Computed values

Crystal, Space group, Case, Functional, Remark, Bond-stretching force constant k between Fe and its nearest C neighbor [eV/Å²], Radial force constant k_r between Fe and each of the 2nd to 4th closest neighbouring C atoms [eV/Å²], Force constant k of the Fe–Si stretch (3 nearest Si atoms) [eV/Å²], Fe–Si stretching force constant for the 4th to 6th nearest Si atoms [eV/Å²]
3C-SiC, F-43m, "interstitial Fe, neutral, 2 unpaired electrons", PBEsol, "from a small supercell, whose images affect the defect strongly; the force constants are rough", 15.6, 9.7, 7.2, 4.1